Simulation summary

[DFT (PBEsol)] Ni₄As₃Se₅ in R3, no. 146, Al_Ni defect (next to 3 As and 3 Se), site fraction 1/8: N(E) within ~0.4 eV of E_F = 0.484 states/eV per atom
[DFT (PBEsol)] Ag₂CuSb in Pmn2₁, no. 31, (100) surface plane, 9.2 Å slab: N(E) within ~0.2 eV of E_F = 0.192 states/eV per atom
[DFT (PBEsol)] HfTiN in Cmmm, no. 65: N(E) within ~0.4 eV of E_F = 0.473 states/eV per atom
[SevenNet-0 (machine-learned potential)] In₂Al₃GaN₆ in P1, no. 1: bulk modulus B_0 = 171 GPa
[DFT (PBE)] IrO₂, (100)-oriented film, thickness t ≈ 11 Å: cell parameter a = 3.189 Å, b lattice parameter = 4.541 Å, mean NN distance = 1.976 Å, geometric thickness (center to center of the outermost atoms) = 11.06 Å
[r2SCAN meta-GGA] Zr₆CN₅ in P3̄m1, no. 164: N(E) within ~0.4 eV of E_F = 0.295 states/eV per atom
[AM05] PbSiGe₂ in P4̄m2, no. 115: N(E) within ~0.4 eV of E_F = 0.115 states/eV per atom, maximum zone-centre phonon frequency ω_max of the modelled cell = 352.8 1/cm, ΔH_mix relative to SiGe (F4̄3m) and PbGe (F4̄3m) = 77.47 meV atom⁻¹
[DFT (PBEsol)] PtPd₂Ni in R3m, no. 160: calculated bandgap = 0.00 eV
[HSE06@PBE] ordered Mg₀.₅Zn₀.₅O in P3m1, no. 156, Cd_Mg defect (site 1 of 2), site fraction 1/8: calculated largest E_g near the Fermi energy = 3.113 eV, calculated gap between the highest occupied and lowest unoccupied levels = 3.113 eV [measured: Mg0.5Zn0.5O (alloy): band gap = 4.5 eV (film, metastable solid solution)]
[PBE+D3(BJ)] AgGaBr4 in Cmcm (remark: doubtful): directional harmonic mean hole mass ⟨1/m_h*⟩⁻¹ = 2.079 mₑ
[PET-OMat-S (machine-learned potential)] HfRe₂ in P6₃/mmc, no. 194, Hf_Re (q = 0) defect (site 2 of 2), supercell of 36 atoms, under rhenium-rich conditions: formation energy E_f = 1.85 eV
[DFT (PBE)] Ba₂AlAs in Amm2, no. 38: bulk modulus B_0 = 29 GPa
[DFT (PBEsol)] Ba2HfZrO6 in P4/mmm, neutral Li interstitial, 30-atom cell: calculated largest E_g near the Fermi energy = 3.372 eV, calculated gap between the highest occupied and lowest unoccupied levels = 0.000 eV
[DFT (PBEsol)] ordered Ta₀.₅Nb₀.₅C in P4/mmm, no. 123, (110) surface plane, 8.9 Å slab: WF = 3.60 eV
[DFT (PBEsol)] Cd4HgSSe4 in R3m, (11-20) surface, 6.4 Å film: conduction band minimum below the vacuum level = 4.27 eV
[PET-OMat-S (machine-learned potential)] ordered Ga₀.₈Al₀.₂As in R3m, no. 160, (112̄0) surface plane, 4.1 Å slab: surface energy per unit area = 0.47 J m⁻²